First-principles data

| compound | space group | method | density of states within about 0.4 eV of the Fermi level [states/eV per atom] |
|---|---|---|---|
| In3AlGa2N3Sb3 | P31m | TASK | 0.144 |